{"compound": "CuZn2FeO4", "space_group": "P-3m1", "method": "DFT (r2SCAN)", "V/N [A^3/atom]": 11.7}
{"compound": "LaCu2Sb2", "space_group": "P4/nmm", "system": "NSP calculation", "method": "r2SCAN+rVV10", "ρ [g/cm^3]": 7.82, "cohesive energy per atom [eV/atom]": 4.20, "electronic density of states at the Fermi level N(E_F) [per eV per atom]": 0.268}